Calculated properties

Within optB86b-vdW, Ge1 Pt2 Si1 Ti2 [R3m] is found to have an average electron effective mass of 0.55 m₀.
Within PBEsol, the (010) surface of Ge1 Si1 W1 [Cmmm] (12.0-Å-thick slab) is found to have an electron work function of 4.4 eV.
Within PBEsol, a neutral As vacancy in In3P2As [I-4m2] (30-atom cell) is found to have an average outward relaxation of the first-neighbor shell around the defect of -0.364 Å and a displacement d_max of the most displaced host atom of 0.438 Å.
Experiment gives NiSi (Pnma) a work function of 4.84 eV (approximate value). Within PBEsol, the (001) surface of B20 NiSi [P213] (6.7-Å-thick slab) is found to have an electron work function of 4.7 eV.